First-principles data

Ir on In's site in InAlP2 (P-4m2) was studied in DFT-HSE06, where its nearest-neighbor Ir-P distance (charge state -1) equals 2.30 Å, its Δr(Ir) from the lattice site, q = -1 equals 0.02 Å, its nearest-neighbor Ir-P distance (charge state -2) equals 2.33 Å and its Δr(Ir) from the lattice site, q = -2 equals 0.03 Å.